DFT results

Formula  System  Theory  Mean Bader charge on Y atoms [e]  Mean Bader charge on Hf atoms [e]  Mean Bader charge on Zr atoms [e]  Mean Bader charge on P atoms [e]  Mean Bader charge on O atoms [e]
polar o-Hf0.5Zr0.5O2 co-doped on the cation sublattice with Y (6.25%) and P (6.25%)  fully relaxed Hf14Zr14Y2P2O64 supercell, one special quasi-random structure  r²SCAN+rVV10  2.25  2.72  2.69  3.84  -1.37